r2SCAN+rVV10 run on ScInN2 (P3m1), -3.6% uniaxial strain along [0001], other dimensions held finished: harmonic average of the effective mass of holes over crystal directions = 0.608 m_0
DFT-HSE06 run on chromium selenide bromide (CrSeBr) (C2/m, no. 12) finished: harmonic average of the effective mass of holes over crystal directions = 0.933 m_0, largest single-site spin moment (m_max) = 3.174 μB
DFT-PBEsol run on Ca4SnGeSe6 (C2/m) (remark: doubtful) finished: harmonic average of the effective mass of holes over crystal directions = 0.345 m_0
DFT-PBEsol run on Hg3Mg5S7Se (P3m1, no. 156), (0001) plane strained biaxially by -2% finished: harmonic average of the effective mass of holes over crystal directions = 0.388 m_0, E(ε) − E(0) = 5.662 meV/atom, half-trace of the in-plane stress tensor (compression negative) = -1.858 GPa
r2SCAN+rVV10 run on LaLuAl2O6 (P4/mmm, no. 123) finished: harmonic average of the effective mass of holes over crystal directions = 0.867 m_0
DFT-r2SCAN run on HfTi2Ni4Sb4 (Ama2, no. 40) (remark: doubtful) finished: harmonic average of the effective mass of holes over crystal directions = 0.633 m_0
r2SCAN+D3(BJ) run on Mg4S2I3Br (Cm, no. 8) finished: harmonic average of the effective mass of holes over crystal directions = 0.565 m_0, Voigt–Reuss–Hill shear modulus = 15.47 GPa, Young's modulus (Voigt–Reuss–Hill average) = 38.94 GPa, Poisson's ratio (Voigt–Reuss–Hill average) = 0.259
DFT-r2SCAN run on MgCdZnSnS4 (I-4, no. 82) finished: harmonic average of the effective mass of holes over crystal directions = 0.723 m_0
HSE06+D3 run on sulfuryl chloride (SO2Cl2) (Fdd2, no. 43) (remark: doubtful) finished: harmonic average of the effective mass of holes over crystal directions = 7.949 m_0
LMBJ run on Al6Sn5 (R-3c, no. 167) (remark: doubtful: the gap is so narrow that the bands may be inverted) finished: harmonic average of the effective mass of holes over crystal directions = 0.104 m_0
WC run on AgAl3P2Se2 (P-4m2, no. 115), in the AgAl3As2Se2 lattice (remark: doubtful) finished: harmonic average of the effective mass of holes over crystal directions = 0.460 m_0
DFT-PBEsol run on HfTiO4 (P-421m) finished: harmonic average of the effective mass of holes over crystal directions = 2.329 m_0